DFT results

With r²SCAN, we obtain for ordered Hf1.5Ti0.5Pt3 (No. 38) ((001) biaxial strain, ε = +0.5%) a distance from Ti to its farthest first-shell neighbor of 3.442 Å and an ε⊥ (normal to the (001) plane) of -0.396 %.
With r²SCAN, we obtain for TiNb11 (Immm) a distance from Ti to its farthest first-shell neighbor of 2.871 Å.
With PBEsol, we obtain for inverse spinel Mg2TiO4 (Imma) (-1.5% biaxial strain in the (001) plane) a distance from Ti to its farthest first-shell neighbor of 1.985 Å and an ε⊥ (normal to the (001) plane) of 1.701 %.
Calculations on Ti5Co6Cu (Immm) with r²SCAN yield a distance from Ti to its farthest first-shell neighbor of 3.074 Å.
Calculations on Ti2NbNi3Cu3Al3 (No. 44) (at 20 gigapascals) with r²SCAN yield a distance from Ti to its farthest first-shell neighbor of 2.483 Å and a dilatation ΔV/V of -9.074 %.
Calculations on ordered Hf1.5Ti0.5CrSi2 (No. 38) with r²SCAN yield a distance from Ti to its farthest first-shell neighbor of 2.666 Å.
With r²SCAN, we obtain for TiPdAu6 (C2/m) (+2% uniaxial strain along [100]) a distance from Ti to its farthest first-shell neighbor of 2.922 Å and a mean lateral strain ε_lat of -0.843 %.
Calculations on ordered Zr0.25Ti0.75O2 (No. 6) (+2.4% [010] uniaxial strain) with r²SCAN yield a distance from Ti to its farthest first-shell neighbor of 2.063 Å and a mean lateral strain ε_lat of -0.285 %.
Calculations on B19 TiPd (+1% [001] uniaxial strain) with r²SCAN yield a distance from Ti to its farthest first-shell neighbor of 3.030 Å and a mean lateral strain ε_lat of -0.301 %.
With r²SCAN, we obtain for the titanium molybdenum silicide Ti3MoSi4 (No. 6) ((001) biaxial strain, ε = -4.5%) a distance from Ti to its farthest first-shell neighbor of 2.768 Å and an ε⊥ (normal to the (001) plane) of 5.272 %.
Calculations on the titanium tungsten oxide TiWO5 (No. 38) ((010) biaxial strain, ε = -1%) with r²SCAN yield a distance from Ti to its farthest first-shell neighbor of 1.996 Å and an ε⊥ (normal to the (010) plane) of 0.543 %.
With PBEsol, we obtain for TiCo6Al6 (Immm) a distance from Ti to its farthest first-shell neighbor of 3.133 Å.
Calculations on TiPt3Al5 intermetallic (No. 44) (+3% [100] uniaxial strain) with r²SCAN yield a distance from Ti to its farthest first-shell neighbor of 2.599 Å and a mean lateral strain ε_lat of -0.900 %.
Calculations on the titanium tantalum nickel silicide TiTa2NiSi4 (No. 25) with PBEsol yield a distance from Ti to its farthest first-shell neighbor of 2.886 Å.
Calculations on the zirconium titanium tantalum nitride Zr4TiTaN6 (No. 38) with r²SCAN yield a distance from Ti to its farthest first-shell neighbor of 2.234 Å.
With r²SCAN, we obtain for Ti2N2S (No. 36) a distance from Ti to its farthest first-shell neighbor of 1.909 Å.
Calculations on the titanium platinum silicide TiPtSi2 (No. 47) (-2% [010] uniaxial strain) with r²SCAN yield a distance from Ti to its farthest first-shell neighbor of 2.842 Å and a mean lateral strain ε_lat of 1.091 %.
With r²SCAN, we obtain for ordered Hf0.2Ti0.8N (No. 71) (+0.5% [010] uniaxial strain) a distance from Ti to its farthest first-shell neighbor of 2.200 Å and a mean lateral strain ε_lat of -0.091 %.
Calculations on TiMo3Se6Te2 (No. 44) ((010) biaxial strain, ε = +1.5%) with r2SCAN+D3(BJ) yield a distance from Ti to its farthest first-shell neighbor of 2.603 Å and an ε⊥ (normal to the (010) plane) of -1.120 %.
With PBEsol, we obtain for TiSiO4 (No. 47) ((001) biaxial strain, ε = -1%) a distance from Ti to its farthest first-shell neighbor of 1.972 Å and an ε⊥ (normal to the (001) plane) of 0.365 %.
With r²SCAN, we obtain for TiRuNi3Al3 (Amm2) a distance from Ti to its farthest first-shell neighbor of 2.962 Å.
With r²SCAN, we obtain for Ti2WAl2 intermetallic (No. 12) (at 5 gigapascals) a distance from Ti to its farthest first-shell neighbor of 3.302 Å and a dilatation ΔV/V of -3.177 %.
Calculations on TiTeSe2 (No. 6) (+2.4% [100] uniaxial strain) with r2SCAN+D3(BJ) yield a distance from Ti to its farthest first-shell neighbor of 3.160 Å and a mean lateral strain ε_lat of -0.330 %.
Calculations on γ-Ti3O5 (C2/c) (-3.6% uniaxial strain along [100]) with r²SCAN yield a distance from Ti to its farthest first-shell neighbor of 2.139 Å and a mean lateral strain ε_lat of 1.205 %.
Calculations on TiNb2 (Cmcm) (-1% biaxial strain in the (100) plane) with r²SCAN yield a distance from Ti to its farthest first-shell neighbor of 3.382 Å and an ε⊥ (normal to the (100) plane) of 1.190 %.
Calculations on the titanium niobium cobalt germanide Ti2NbCo4Ge4 (No. 71) with r²SCAN yield a distance from Ti to its farthest first-shell neighbor of 2.756 Å.
With HSE06+D3, we obtain for the titanium chloride TiCl2 (No. 42) ((010) biaxial strain, ε = +1%) a distance from Ti to its farthest first-shell neighbor of 2.443 Å and an ε⊥ (normal to the (010) plane) of -0.406 %.
With PBEsol, we obtain for Ti2Si2O7 (No. 12) (+0.75% [010] uniaxial strain) a distance from Ti to its farthest first-shell neighbor of 2.097 Å and a mean lateral strain ε_lat of -0.268 %.
Calculations on the chromium titanium hafnium nitride CrTi2HfN4 (No. 65) (+1% [010] uniaxial strain) with PBEsol yield a distance from Ti to its farthest first-shell neighbor of 2.142 Å and a mean lateral strain ε_lat of -0.161 %.
Calculations on Ti2CrCN2 (No. 42) (at 8 gigapascals) with r²SCAN yield a distance from Ti to its farthest first-shell neighbor of 2.159 Å and a dilatation ΔV/V of -2.682 %.
Calculations on Hf4TiAl3 intermetallic (No. 69) with r²SCAN yield a distance from Ti to its farthest first-shell neighbor of 3.078 Å.
With r²SCAN, we obtain for HfTi2Se6 (C2/m) (-1.6% biaxial strain in the (001) plane) a distance from Ti to its farthest first-shell neighbor of 2.592 Å and an ε⊥ (normal to the (001) plane) of 2.069 %.